Simulation summary

Formula  Symmetry  Method  Largest site-resolved magnetic moment [μB]  Saturation magnetic polarisation J_s [T]  Fermi-level spin polarization magnitude [%]  Energy change from FM to the most stable non-FM ordering [meV per magnetic atom]
Sr3Bi2Fe2O9  Fmm2  DFT-r2SCAN  3.56  0.01  49  -262